According to r²SCAN+SOC, a neutral In-on-Ga antisite in orthorhombic B1 Ga1 In1 P3 [Imm2, No. 44] (30-atom supercell, elemental reference states) (remark: doubtful: it includes the strain energy of another functional's geometry) has a formation enthalpy of 0.85 eV.
At the r²SCAN level, tetragonal Ca1 Ru4 Sn6(001) surface [I-42m, No. 121] (14.7 Å slab) shows a work function Φ of 4.66 eV.
According to PBEsol, Al-site Ge in tetragonal Al1 Rh3 [I4/mmm, No. 139] (site fraction 1/8) has a D(E) averaged from about 0.4 eV below to about 0.4 eV above EF of 0.881 states/eV per atom.
According to r²SCAN, orthorhombic Al1 B1 In1 P3(010) surface [Imm2, No. 44] (7.4 Å slab) has an electron affinity χ of 4.72 eV.
At the r²SCAN level, monoclinic Cu1 Mg11 Y1 [C2/m, No. 12] shows an E_form of -0.04 eV atom⁻¹.
At the r²SCAN level, Zn-site Ga (8-fold site) in rhombohedral Ca4 Sn1 Zn3 [R-3m, No. 166] (site fraction 1/12) shows an energy of substitution of -0.72 eV.
According to HISS, monoclinic Ag1 Bi2 Cl1 Se3(010) surface [P21/m, No. 11] (10.2 Å slab) has an electron affinity χ of 3.92 eV.
According to PBEsol+D3, tetragonal As1 Ga1 In4 P4(100) surface [I-4m2, No. 119] (4.1 Å slab) has an ionization potential (IP) of 5.15 eV.